Calculated properties

* LaNiAu$_2$ (0 0 1) surface in Cmcm, No. 63, 15.0 Å thick film: HSE06 work function Φ 4.21 eV
* YAuSi (10$\bar{1}$0) surface in P$\bar{6}$2m, No. 189, 18.0 Å thick film: LDA work function Φ 2.83 eV
* TiMnSb in Pnma, (010) surface, 3.8 Å film: LDA (remark: doubtful) work function Φ 4.10 eV
* Zr$_6$C$_2$N (0 0 1) surface in P4$_2$/mnm, No. 136, 10.0 Å thick film: PBEsol work function Φ 3.17 eV
* Ti$_2$Cr (1 0 1) surface in I4/mmm, No. 139, 8.7 Å thick film: r2SCAN work function Φ 3.50 eV
* Ta3V2C5 in C2/m, (100) surface, 8.9 Å film: HSE06 work function Φ 4.13 eV
* Cr8Ru in I4/mmm, (110) surface, 12.1 Å film: PBEsol work function Φ 5.02 eV
* ZrCu$_2$In, (110) surface slab, about 9 Å thick, with gold in place of the outermost copper: PBEsol work function Φ 4.86 eV
* RhCu4Al5, (110) film, about 9 Å thick ({310} on the underlying cubic axes): WC work function Φ 4.31 eV
* Cu$_2$Sn$_3$, (0001) surface slab, roughly 13 angstroms thick: HSE06 work function Φ 4.21 eV
* Sr$_3$CaZn$_2$ (1 1 0) surface in P4/mmm, No. 123, 5.5 Å thick film: HSE06 work function Φ 2.61 eV
* HfZr$_2$Zn$_3$ (1 1 0) surface in P4/mmm, No. 123, 7.0 Å thick film: r2SCAN work function Φ 4.26 eV